Calculations on the Fe-Sc pair (Fe$_{\mathrm{Ga}}$–Sc$_{\mathrm{Ga}}$) in GaN (gallium(III) nitride) (charge +1, spin 2, about C1 symmetry, nucleus: Ga with 4 N at 1.92 to 1.98 Å, 3.23 Å from the atom with the most spin) with DD-PBE0 on HSE06 geometries yield a ⁶⁹Ga nuclear quadrupole coupling eQV_zz/h of 18.2 MHz and a local spin population from Voronoi analysis of 0.015 electrons.

With RPBE ΔSCF on r2SCAN+rVV10 geometries, we obtain for a surface Ir atom (bonded to 9 Ir, and to C of the adsorbate; 0.1 Å above the adsorbate-free surface's top heavy atom; one of 2 alike) beside intact adsorbed CH2 on clean Ir(111) (coverage 0.98 per nm²) (remark: at best metastable, as a reacted form is lower) an Ir 4f7/2 BE (vs. E$_F$, one-point calibration to experiment) of 60.52 eV and an Ir 4f7/2 CLS relative to the substrate component of -0.29 eV.